Calculations on a Mg-on-In substitution in La-Ni-In compound LaNi2In (Pmma) (1 of 8 replaced) with DFT-LDA (remark: doubtful: it includes the strain energy of another functional's geometry) yield an energy of substitution of 0.6 eV.